| formula | symmetry | theory | average distance from Sr to its 14 nearest neighbors [Å] |
|---|---|---|---|
| Ba₃Br₄Mg₂S₄Sr | Amm2 | HSE06 | 3.545 |